Calculated properties

When CsTiO6Cl [P312, no. 149] is calculated with DSH, the computed band-gap energy is 4.8 eV.
We ran PBEsol+DMFT on CrGeF6 [P-1] (on the lattice of CuGeF6) and found that its computed band-gap energy is 2.9 eV.
When HfPSe [Immm, no. 71] is calculated with DFT-LDA, the DOS near E_F (about ±0.2 eV) is 0.140 states/eV per atom.
When Cs2O8IBr [I-4m2, no. 119] (biaxially strained by +0.5% in the (001) plane) is calculated with DFT-LDA, the E_strained − E_unstrained is 0.144 meV/atom and the average in-plane stress (tensile positive) is 0.230 GPa.
When Na2LiSbSe4 [I-4, no. 82] is calculated with rMGGAC, the electron effective mass is 0.82 m_e.
When Y3HfN4 [Cmmm, no. 65] is calculated with PET-OMat-S (machine-learned potential), the lowest Γ-point phonon frequency excluding acoustic modes (imaginary reported as negative) is 103.7 cm-1.
When ScI3 [R-3, no. 148] (biaxially strained by -3% in the (0001) plane) is calculated with PET-OMat-S+D3(BJ) (machine-learned potential), the E_strained − E_unstrained is 10.31 meV/atom and the average in-plane stress (tensile positive) is -1.543 GPa.
When Li6SbO5I [F-43m, no. 216] is calculated with r²SCAN+D3(BJ)-ATM, the V/N is 13 Å³/atom.
We ran r2SCAN meta-GGA on antiperovskite Ca3SnO [Pm-3m] (-4.5% uniaxial strain along [111], other dimensions held) and found that its E_strained − E_unstrained is 20.62 meV/atom and its σ_uniaxial (tensile > 0) is -6.787 GPa.
We ran r2SCAN meta-GGA on Ca2AgAl7 [P4mm, no. 99] and found that its room-temperature resistivity is 15 μΩ-cm.
We ran rVV10 on Y2SiBr2 [R-3m, no. 166] and found that its elastic constant C44 is 11.64 GPa and its ν (Hill average) is 0.264.
When Sc2ZrO [Cmmm] is calculated with r²SCAN+rVV10, the V/N is 17 Å³/atom.
When Cu2ZnSnSe2S2 [P-421m, no. 113] (2/2 superlattice) is calculated with DFT (PBEsol), the κ_l,avg (300 K) is 7.868 W m⁻¹ K⁻¹, the phonon thermal conductivity κ_ph in the plane normal to c at 300 K is 8.358 W m⁻¹ K⁻¹, the lattice contribution to the c-axis thermal conductivity at 300 K is 6.887 W m⁻¹ K⁻¹ and the orientation-averaged phonon thermal conductivity at 300 K for isotopically pure material is 7.981 W m⁻¹ K⁻¹.
When AgNi2AlO4 [I-42m, no. 121] (biaxially strained by +2.4% in the (110) plane) is calculated with HSE06 hybrid DFT, the maximum site-projected spin moment is 1.739 μB, the E_strained − E_unstrained is -124.7 meV/atom and the average in-plane stress (tensile positive) is 0.213 GPa.
When Al4P2AsSb [R3m, no. 160] (biaxially strained by +1.5% in the (0001) plane) is calculated with r2SCAN meta-GGA (remark: without LO-TO splitting), the maximum zone-center phonon frequency (no LO-TO splitting) is 435 cm-1.
When NbIrSn [F-43m, no. 216] is calculated with AK13, the electron effective mass is 0.24 m_e.
We ran r2SCAN meta-GGA on Sc3In3GaN7 [R3m, no. 160] ((0001)-plane biaxial strain: +1%, cell clamped out of plane) (remark: without LO-TO splitting) and found that its maximum zone-center phonon frequency (no LO-TO splitting) is 641 cm-1.
We ran HSE06 hybrid DFT on Rb2KInI3Br [Pm, no. 6] and found that its V/N is 46 Å³/atom.
When Ba3Si5 [P-62m, no. 189] is calculated with DFT (PBEsol) (remark: doubtful: two programs disagree under PBEsol), the dimensionless electron–phonon coupling λ_el-ph is 0.558.
We ran DD-RSH-CAM on ScCuOS [R-3m, no. 166] and found that its computed minimum direct energy gap is 3.103 eV.
When Mg5ZnO6 [P-3m1] (+1.5% biaxial strain in the (0001) plane) is calculated with SCAN, the computed minimum direct energy gap is 4.106 eV.
We ran DFT (PBEsol) on NaLi2YAs2 [P-3m1, no. 164] and found that its G_H is 42.89 GPa, its Hill-averaged Young's modulus is 98.02 GPa, its elastic constant C11 is 123.2 GPa, its elastic constant C12 is 23.15 GPa and its elastic constant C13 is 21.79 GPa.
When Te [R-3] (at 0.5 GPa) is calculated with r2SCAN meta-GGA, the lowest Γ-point phonon frequency excluding acoustic modes (imaginary reported as negative) is 63.04 cm-1.
When As3PTe6 [Pm, no. 6] is calculated with rVV10, the ΔH_f is 0.0 eV per atom.